Crystal, Space group, Case, Theory, Remark, Result
NiLaMg2, Cmcm, "(001) face, 16.5 Å film", DFT (LDA), -, density of states within about 0.2 eV of the Fermi energy 0.567 states/eV per atom
Nb3Se5S, Cm, -, PBE+D3(BJ), doubtful, density of states within about 0.4 eV of the Fermi energy 0.702 states/eV per atom
Cu2SnS3 (dicopper tin trisulfide), Cc, "P substitutional on S (site 1 of 3), 5.56% P", DFT (LDA), -, calculated ε(lowest unoccupied) − ε(highest occupied) 0.000 eV
In2Ga2AlP5, R3m, "(11-20) surface, 7.9 Å film", HSEsol, -, calculated minimum direct band gap 2.305 eV
rock-salt manganous oxide, -, "(001) face, 17.4 Å film", DFT-PBEsol, not the ground state, total magnetic moment per atom 2.28 Bohr magnetons per atom
SnPtSe, P2_13, "(001) face, 9.5 Å film", DFT-PBE, -, calculated bandgap energy 0.43 eV
SrCaOsH6, F-43m, -, DFT-PBEsol, -, conduction-band effective mass 0.70 m_e
ReNbW2S8, -, isolated sheet, SCAN, doubtful: it includes the strain energy of another functional's geometry, mixing energy relative to isostructural WReS4 and WNbS4 sheets -132.7 meV atom⁻¹